DFT results

Crystal & Space group & Case & Method & Remark & Result \\
\hline
amorphous mixed oxide of indium, gallium and zinc in the atomic proportions 4:1:1 & - & O atom (bonded to 3 In and 1 Zn at 2.06 to 2.20 Å), melt-quench model no. 3, without defects & r²SCAN with semicore states & such values missed their lab check; a learned potential made the glass & ¹⁷O quadrupolar coupling constant C_Q 2.94 MHz \\
reaction HfCl(NH₃)(g) + e⁻ → HfCl⁺(g) + NH₃(g) + 2e⁻ & - & - & CCSD(T)//ωB97X-D3(BJ) & not checked against measurements & thermodynamic energy threshold E_thr at 0 K 8.12 eV \\
gaseous B(OMe)2 & - & name: dimethoxoboron & ωB97X-D3(BJ) & - & ZPE 2.404 eV \\
cubic ZnTe & F-43m & F on Te's site at the coherent twin boundary on (111), rotational twin, charge state +1 & PBEsol on r²SCAN geometries & not checked against measurements & dopant segregation energy at the site closest to the fault plane, taken from the side of the polar fault with the lower dopant energy, negative values meaning segregation is favored -0.015 eV \\
low-density amorphous InGaZnO₄ (5.24 g/cm³) & - & O atom (bonded to 2 In and 1 Ga at 1.88 to 2.14 Å), melt-quench model no. 6, without defects & DFT-r2SCAN & such values missed their lab check; a learned potential made the glass; the sign means little, as η is near 1 & ¹⁷O quadrupolar coupling constant C_Q 3.98 MHz; EFG asymmetry parameter η 0.95 \\
thermal ALD of CoAl on Al/Co-terminated CoAl(110) from Co(iPr-amd)2, then Al(N(CH3)2)3, then H2 & - & doses: 10 Pa for 2 s then 100 Pa for 10 s then 100 Pa for 10 s, with 5 s purges, iPr-amd: N,N'-diisopropylacetamidinate & a mean-field microkinetic model on r²SCAN+rVV10//rev-vdW-DF2 (worse than guessing on published processes) & this model missed its lab check; the precursor already loosens a ligand as it lands; the model has no sink for the precursor's carbon, so any that stays limits growth; the precursor may be bound too weakly, as this method favours another spin; the slab's lower magnetic state isn't used; self-limited growth, off the film's composition, with solid AlN favoured & net growth per cycle of aluminum at a deposition temperature of 400 °C 6.3 atoms/nm²; net growth per cycle of cobalt at a deposition temperature of 400 °C 0.18 atoms/nm² \\
aqueous cleavage of the Si-O bond of Si(C2H5)(OH)2-OSiH3 (a cluster model of a low-k film or a silane's monolayer) by water & - & in neat water with 3 additional explicit waters, associative route & PBE0-D3(BJ)/SMD//B3LYP-D4 & this method missed its lab check & Gibbs free energy barrier at 25 °C (largest rise from the reactants or any preceding minimum) 105.1 kJ mol⁻¹; log10(k_Eyring/s⁻¹) per bond at 25 °C in pure water -5.6 \\
bare Pt(111) surface & - & ordered monolayer of the thiol C12H10S (R-SH → RS* + ½ H2, R = biphenyl-4-yl), 4.28 molecules per square nanometre, with 2 in the computational cell & BEEF-vdW on rev-vdW-DF2 geometries & not checked against measurements & average reaction energy per adsorbate (uncoated surface and gas as reference, negative = favourable) -1.23 eV; substrate work function before coating 5.92 eV \\